At the PBEsol+D3(BJ) level, the Ca₃STe₂ (101̄0) surface (P6₃/mmc) (3.7 Å film) shows an ionization energy of 3.59 eV.

At the DFT (r2SCAN) level, the (110) surface of SrAuAs (I41md) (12.4 Å film) shows an ionization energy of 3.74 eV.

According to hybrid DFT (HSE06), a (001)-oriented film of Sn₂CaTe₃ (about 13 Å thick ({110} on the underlying cubic axes), with Se for the outermost Te) has an ionization energy of 5.40 eV.

At the DFT (PBEsol) level, a (100)-oriented film of BiCdBaF (about 9 Å thick (on the ordered crystal's own axes), with Sb for the outermost Bi) shows an ionization energy of 2.97 eV.

At the HISS+SOC level, the PbClI (100) surface (P4/nmm) (7.1 Å film) shows an ionization energy of 7.00 eV.

At the vdW-DF3-opt1 level, a (100)-oriented film of AgCsBr₂ (about 10 Å thick, with Li for the outermost Ag) shows an ionization energy of 5.41 eV.

According to MGGAC, the LiSbF₆ (101̄0) surface (R3̄) (4.5 Å film) has an ionization energy of 7.99 eV.

According to HLE16, the CuLaS₂ (100) surface (Pnma) (21.5 Å film) has an ionization energy of 6.79 eV.

At the optB88-vdW level, the (110) surface of InHBr (C2/m) (12.7 Å film) (remark: doubtful: the cells may differ in a second way, such as a distortion that only some of them made, so their differences needn't come from the stated change) shows an ionization energy of 5.68 eV.

According to DFT (PBEsol), the tetragonal double perovskite TaHoBa₂O₆ (100) surface (5.9 Å film) has an ionization energy of 3.61 eV.

According to r²SCAN+D3(BJ), the HgCdS₂ (101̄0) surface (R3̄m) (5.9 Å film) has an ionization energy of 4.54 eV.

According to hybrid DFT (HSE06), a (112̄0)-oriented film of Sn₂MgAs₂ (about 8 Å thick (on the ordered crystal's own axes), with Ge for the outermost Sn) has an ionization energy of 4.90 eV.